[rev-vdW-DF2//r2SCAN+rVV10] non-crystalline SiO2 with 4.1 surface OH groups per square nanometer, reaction [C2F3O2]* + MoO2Cl2 → Cl* + [C2F3O2]MoO2Cl at a full inhibitor layer of CF3COOH (bound by CF3COOH + OH* → C2O2F3* + H2O; 3.4 per nm²), less one molecule per cell,, 1.45 nm² surface unit cell (remark: not checked against measurements; an unconfirmed saddle; one patch of a glass that a learned potential made; the slab has a lower form): apparent barrier (transition state vs. separated reactants) = 0.92 eV, barrier height measured from the adsorbed state = 1.48 eV